At the optB88-vdW on rev-vdW-DF2 geometries level, an ordered monolayer of the phosphonic acid C6H6F9O3P (R-PO(OH)2 → RPO3H* + ½ H2, R = 1H,1H,2H,2H-perfluorohexyl) on W(110) (clean surface) (remark: this kind of calculation missed its lab check) shows a SAM packing density with the lowest energy per adsorbate (2.36 vs 2.83 vs 3.54) of 3.54 molecules/nm².
At the BEEF-vdW on rev-vdW-DF2 geometries level, an ordered monolayer of the amine C4H11N (R-NH2 → RNH2*, R = butyl) on bare (001) surface of the monoclinic polymorph of HfO2 (remark: this kind of calculation missed its lab check; at one density or more, includes a rearrangement of the surface) shows a grafting density σ with the lower energy per molecule (tested at 2.53 and 3.79) of 2.53 molecules/nm².
At the rev-vdW-DF2 level, an ordered monolayer of the alcohol C18H38O (R-OH → RO* + H*, R = octadecyl, H* on a surface anion) on bare (-111) surface of the monoclinic polymorph of ZrO2 (remark: this kind of calculation missed its lab check; at one density or more, protons moved, so the layer isn't quite the equation's product) shows a grafting density σ with the lower energy per molecule (tested at 2.25 and 4.51) of 2.25 molecules/nm².
According to rev-vdW-DF2, an ordered monolayer of the amine C18H39N (R-NH2 → RNH2*, R = octadecyl) on bare α-Al2O3(0001) (remark: this kind of calculation missed its lab check) has a SAM packing density with the lowest energy per adsorbate (2.56 vs 3.41 vs 5.11) of 2.56 molecules/nm².
According to BEEF-vdW on rev-vdW-DF2 geometries, an ordered monolayer of the carboxylic acid C19H38O2 (R-COOH → RCOO* + ½ H2, R = octadecyl) on Ir(111) (clean surface) (remark: this kind of calculation missed its lab check) has a SAM packing density with the lowest energy per adsorbate (3.93 vs 4.49 vs 5.24) of 3.93 molecules/nm².
At the optB88-vdW on rev-vdW-DF2 geometries level, an ordered monolayer of the phosphonic acid C2H7O3P (R-PO(OH)2 → RPO3H* + H*, R = ethyl, H* on a surface anion) on anatase-type TiO2 with a clean exposed (101) plane (remark: this kind of calculation missed its lab check; at one density or more, protons moved, so the layer isn't quite the equation's product) shows a SAM packing density with the lowest energy per adsorbate (2.58 vs 3.45 vs 5.17) of 2.58 molecules/nm².
At the rev-vdW-DF2 level, an ordered monolayer of the phosphonic acid C8H19O3P (R-PO(OH)2 → RPO3* + H2, R = octyl) on bare TiN(100) (remark: this kind of calculation missed its lab check) shows a SAM packing density with the lowest energy per adsorbate (3.2 vs 3.74 vs 4.48) of 3.20 molecules/nm².
According to rev-vdW-DF2, an ordered monolayer of the amine C12H27N (R-NH2 → RNH2*, R = dodecyl) on Co(0001) (clean surface) (remark: this kind of calculation missed its lab check) has a SAM packing density with the lowest energy per adsorbate (3.81 vs 4.76 vs 5.44) of 3.81 molecules/nm².
According to BEEF-vdW on rev-vdW-DF2 geometries, an ordered monolayer of the phosphonic acid C4H11O3P (R-PO(OH)2 → RPO3H* + ½ H2, R = butyl) on Ru(0001) (clean surface) (remark: this kind of calculation missed its lab check) has a SAM packing density with the lowest energy per adsorbate (3.17 vs 3.97 vs 4.54) of 3.97 molecules/nm².
At the r²SCAN+rVV10 on rev-vdW-DF2 geometries level, an ordered monolayer of the phosphonic acid C12H27O3P (R-PO(OH)2 → RPO3H* + ½ H2, R = dodecyl) on Au(111) (clean surface) (remark: this kind of calculation missed its lab check; without the herringbone reconstruction) shows a SAM packing density with the lowest energy per adsorbate (3.43 vs 3.92 vs 4.58) of 4.58 molecules/nm².
According to optB88-vdW on rev-vdW-DF2 geometries, an ordered monolayer of the phosphonic acid C6H7O3P (R-PO(OH)2 → RPO3H* + ½ H2, R = phenyl) on bare Ta(110) (remark: this kind of calculation missed its lab check; at one density or more, a proton has passed between the heads, so the equation gives their average form) has a SAM packing density with the lowest energy per adsorbate (3.72 vs 4.35 vs 5.21) of 4.35 molecules/nm².
According to r²SCAN+rVV10 on rev-vdW-DF2 geometries, an ordered monolayer of the phosphonic acid C6H7O3P (R-PO(OH)2 → RPO3H* + ½ H2, R = phenyl) on Cu(111) (clean surface) (remark: this kind of calculation missed its lab check) has a SAM packing density with the lowest energy per adsorbate (3.64 vs 4.55 vs 5.21) of 4.55 molecules/nm².
At the optB88-vdW on rev-vdW-DF2 geometries level, an ordered monolayer of the aminosilane C15H35NSi (O-H* + R-SiMe2(NMe2) → O-SiMe2R* + HNMe2, R = undecyl) on hydroxylated α-quartz SiO2(0001) (9.7 geminal silanols/nm²) (remark: this kind of calculation missed its lab check) shows a SAM packing density with the lowest energy per adsorbate (1.95 vs 2.44 vs 3.25) of 1.95 molecules/nm².
At the r²SCAN+rVV10 on rev-vdW-DF2 geometries level, an ordered monolayer of the thiol C6H6S (R-SH → RS* + ½ H2, R = phenyl) on Pt(111) (clean surface) (remark: this kind of calculation missed its lab check) shows a SAM packing density with the lowest energy per adsorbate (3.75 vs 4.28 vs 5) of 3.75 molecules/nm².
According to r²SCAN+rVV10 on rev-vdW-DF2 geometries, an ordered monolayer of the carboxylic acid C12H24O2 (R-COOH → RCOO* + H*, R = undecyl, H* on a surface anion) on uncoated Cu2O(111) substrate (remark: this kind of calculation missed its lab check; a non-stoichiometric surface may be more stable; at one density or more, not every molecule is bonded to the surface; at one density or more, protons moved, so the layer isn't quite the equation's product; at one density or more, includes a rearrangement of the surface) has a grafting density σ with the lower energy per molecule (tested at 3.23 and 4.84) of 3.23 molecules/nm².
According to BEEF-vdW on rev-vdW-DF2 geometries, an ordered monolayer of the alkyne C6H10 (R-C≡CH → RCC* + ½ H2, R = butyl) on bare Mo(110) (remark: this kind of calculation missed its lab check) has a SAM packing density with the lowest energy per adsorbate (3.58 vs 4.09 vs 4.77) of 3.58 molecules/nm².